Calculated properties

When the (101) surface plane of tetragonal SrNi$_{4}$In$_{2}$ (I4/mcm, no. 140) (5.5-Å-thick slab) is calculated with MACE-MPA-0 (machine-learned potential), the surface energy γ is 1.00 J/m^2. We ran DFT (r2SCAN) on a Cl-for-Te substitution (ClTe) (site 1 of 2) in rhombohedral Sc$_{8}$SiAs$_{3}$Te$_{4}$ (R$\bar{3}$m, no. 166) (1/8 substitution) and found that its DOS within ~0.4 eV of E$_{F}$ is 0.433 states/eV per atom. When a neutral Ca vacancy (VCa) in tetragonal Ca$_{2}$Pt$_{4}$CuGe$_{3}$ (P$\bar{4}$m2, no. 115) (supercell size: 30 atoms) is calculated with hybrid DFT (HSE06), the DOS within ~0.4 eV of E$_{F}$ is 0.390 states/eV per atom. When a neutral Pt self-interstitial (Pt$_{\mathrm{i}}$) in orthorhombic ScPtGe (Pnma, no. 62) (supercell size: 24 atoms) is calculated with DFT-LDA, the DOS within ~0.4 eV of E$_{F}$ is 0.388 states/eV per atom. We ran r²SCAN-L on hexagonal Zr$_{6}$MnInBi (P$\bar{6}$, no. 174) and found that its calculated electronic band gap is 0.00 eV. We ran PBEsol+DMFT on a neutral Se vacancy (Vac$_{\mathrm{Se}}$) (site 3 of 3) in trigonal W$_{3}$VS$_{5}$Se$_{3}$ (P3m1, no. 156) (supercell size: 36 atoms) and found that its maximum dynamically screened moment of a d shell in the paramagnetic state is 0.520 μ_B and its instantaneous d-shell moment (maximum over sites) is 1.842 μ_B. When Co substituting for Cu (6-fold site) in Cu4GaP10 (R3m) (1 in 8) is calculated with r²SCAN+rVV10, the DOS within ~0.4 eV of E$_{F}$ is 0.261 states/eV per atom, the degree of spin polarisation around E$_{F}$ is 0.91 %, the total spin magnetic moment of the cell is 2.82 μ_B and the maximum local spin moment is 2.137 μ_B. We ran r²SCAN+SOC on the (110) surface plane of tetragonal Mg$_{5}$AgIn$_{4}$ (P4/mmm, no. 123) (4.6-Å-thick slab) and found that its surface energy γ is 0.66 J/m^2.